Calculated properties

## W2Mo2Te3S3Se2 (space group Pm)
optB88-vdW results
remark: doubtful: it includes the strain energy of another functional's geometry
energy of mixing ΔE_mix (reference states: WMoS3Se and WMoTe3Se, both in space group R3m): -2.377 meV/atom